{"compound": "GeHf₃O₈", "space_group": "C2, No. 5", "system": "shear strain of +3.38% between the [001] and [010] directions", "method": "r2SCAN+rVV10", "average electron effective mass [m_e]": 0.68}
{"compound": "cubic CsPbF₃", "method": "r²SCAN", "average electron effective mass [m_e]": 0.44}
{"compound": "Ga5AlN6", "space_group": "R3", "method": "GGA-PBEsol", "average electron effective mass [m_e]": 0.20}
{"compound": "Al₃As₂Sb", "space_group": "P3m1, No. 156", "method": "GGA-PBE", "average electron effective mass [m_e]": 0.09}
{"compound": "AsI₃", "space_group": "R3̄, No. 148", "system": "+1% [11̄00] uniaxial strain", "method": "LAK", "average electron effective mass [m_e]": 0.72}
{"compound": "GaAl₂N₃", "space_group": "Cm, No. 8", "method": "GGA-PBE", "average electron effective mass [m_e]": 0.26}
{"compound": "NbVO₅", "space_group": "Cm, No. 8", "method": "GGA-PBE", "average electron effective mass [m_e]": 1.41}
{"compound": "bütschliite K₂CaC₂O₆", "system": "(0001) biaxial strain, ε = -3%", "method": "PBEsol+D3", "average electron effective mass [m_e]": 0.82}
{"compound": "K4Cl3Br", "space_group": "R-3m", "system": "+3% biaxial strain in the (0001) plane", "method": "GGA-PBEsol", "average electron effective mass [m_e]": 0.42}
{"compound": "W₃S₅Se", "system": "isolated sheet, uniaxial Δa/a0 = +2.25%, with a the shortest lattice vector", "method": "GGA-PBE", "average electron effective mass [m_e]": 0.29}
{"compound": "InSc₅N₆", "space_group": "R32, No. 155", "method": "GGA-PBE", "average electron effective mass [m_e]": 0.56}
{"compound": "Ca₃ZnSe₄", "space_group": "Pm3̄m, No. 221", "method": "mBJ", "average electron effective mass [m_e]": 0.11}
{"compound": "HfSiO₄", "space_group": "Pmmm, No. 47", "system": "pressurized to 5 GPa", "method": "r²SCAN", "average electron effective mass [m_e]": 0.65}
{"compound": "CdHgS2", "space_group": "Cm", "system": "+1% uniaxial strain along [100], other dimensions held", "method": "GLLB-SC", "average electron effective mass [m_e]": 0.09}
{"compound": "Li₂TeO₃", "space_group": "Cc, No. 9", "system": "(100) biaxial strain, ε = +1%", "method": "GGA-PBE", "average electron effective mass [m_e]": 0.89}
{"compound": "ordered BiOCl₀.₇₅Br₀.₂₅", "space_group": "Amm2, No. 38", "method": "vdW-DF2", "average electron effective mass [m_e]": 0.39}
{"compound": "Sr₂PbZrO₆", "space_group": "P4/mmm, No. 123", "method": "GGA-PBEsol", "average electron effective mass [m_e]": 0.23}
{"compound": "HfSi₃C₄", "space_group": "P3m1, No. 156", "method": "r²SCAN", "average electron effective mass [m_e]": 0.45}
{"compound": "ordered Hf₀.₂₅Ti₀.₇₅O₂", "space_group": "C2/m, No. 12", "method": "GFN1-xTB (tight binding)", "remark": "doubtful", "average electron effective mass [m_e]": 1.30}
{"compound": "ordered LaGa₀.₅Al₀.₅Se₃", "space_group": "C2/m, No. 12", "method": "SCAN", "average electron effective mass [m_e]": 0.34}
{"compound": "ordered Sn₀.₇₅Si₀.₂₅C", "space_group": "P4̄3m, No. 215", "method": "TPSS", "average electron effective mass [m_e]": 2.71}
{"compound": "LaBiAl₂O₆", "space_group": "P4₂/mcm, No. 132", "method": "GGA-PBEsol", "average electron effective mass [m_e]": 0.46}
{"compound": "Ga₂AlN₃", "space_group": "Cm, No. 8", "system": "-1.5% [100] uniaxial strain", "method": "GGA-PBE", "average electron effective mass [m_e]": 0.21}
{"compound": "NaZnHCl₂", "space_group": "Pmmm, No. 47", "system": "pressurized to 5 GPa", "method": "DFT-LDA", "average electron effective mass [m_e]": 0.69}
{"compound": "ordered MgGe₀.₅Si₀.₅O₃", "space_group": "R3, No. 146", "method": "AM05", "average electron effective mass [m_e]": 0.41}
{"compound": "KBiO₂", "space_group": "R3̄m, No. 166", "method": "BLYP", "average electron effective mass [m_e]": 0.34}
{"compound": "ZrSi₆C₇", "space_group": "R3m, No. 160", "method": "r2SCAN+rVV10", "average electron effective mass [m_e]": 0.87}
{"compound": "AgBP₂S₆", "system": "isolated sheet, biaxial in-plane strain ε = +1.5%", "method": "PBEsol+D3", "remark": "doubtful: it relaxed to a cell whose proportions differ from the given one's by over 8%", "average electron effective mass [m_e]": 0.81}
{"compound": "ScKH2F2", "space_group": "R3m", "method": "rev-vdW-DF2", "average electron effective mass [m_e]": 6.87}
{"compound": "Sc₃BAl₂N₆", "space_group": "Amm2, No. 38", "method": "r²SCAN", "average electron effective mass [m_e]": 0.78}
{"compound": "PbZrO₃", "space_group": "Amm2, No. 38", "system": "-2% [010] uniaxial strain", "method": "GGA-PBEsol", "average electron effective mass [m_e]": 0.34}
{"compound": "TiO₂-II", "space_group": "Pbcn, No. 60", "method": "GFN1-xTB (tight binding)", "remark": "doubtful", "average electron effective mass [m_e]": 4.16, "experimental value": "TiO2 (anatase, I41/amd): electron mass = 1 m_e (approximate)"}